With DFT-r2SCAN, we obtain for CaMg4Sn2 (P4_2/mnm) an average Bader charge of Ca of 1.41 e, an average Bader charge of Mg of 1.14 e and an average Bader charge of Sn of -2.99 e.